[LDA on r2SCAN+rVV10 geometries] substrate-free ultrathin film of anatase-type TiO2 (parent space group I41/amd, (112) orientation, 6 cation layers), with 1 × (O added as a peroxide) on each face per 29 Å² cell (remark: not checked against measurements): γ_surf (mean of both faces, relative to the crystal and free O2 at 0 K) = 1.05 J/m², E_ads per O bound as peroxide (vs. bare film + O2, negative if favorable) = -0.068 eV, magnitude of the vacuum-level step across the film = 0.01 eV
[r2SCAN with HSE06 band edges] zinc blende ZnSe (space group F-43m), iron interstitial defect (remark: a lower state may be missing): zero-phonon line energy E_ZPL for capture of an electron by the defect with charge +2 = 1.47 eV, Franck–Condon shift for electron capture at charge +2 = 0.45 eV, 300 K emission peak width (FWHM) for capture of a CBM electron by the +2 charge state = 0.37 eV